Task: estimate the r²SCAN+U result for rhombohedral Co<sub>3</sub>B<sub>7</sub>O<sub>13</sub>Cl boracite.
Answer: calculated minimum direct energy gap 3.78 eV

Q: What does r2SCAN meta-GGA give for ordered TiTa<sub>2.5</sub>Nb<sub>2.5</sub> in #12?
A: The mean Bader effective charge Q<sub>B</sub> of Ti is 0.92 e, the mean Bader effective charge Q<sub>B</sub> of Ta is -0.29 e and the mean Bader effective charge Q<sub>B</sub> of Nb is -0.08 e.